Simulation summary

orthorhombic Cr1 V1 (No. 65), (010) face, 4.1 Å film | LDA | work function Φ 4.66 eV
rhombohedral Ag2 Ca1 Ga1 (No. 166), (10-10) face, 6.5 Å film | r2SCAN+D3(BJ) | work function Φ 3.25 eV
orthorhombic Hf3 P1 (No. 63), (010) face, 5.1 Å film | r2SCAN | work function Φ 4.06 eV
orthorhombic Ge1 Pt1 Sc1 (No. 62), (001) face, 14.8 Å film | HSE06 | work function Φ 3.52 eV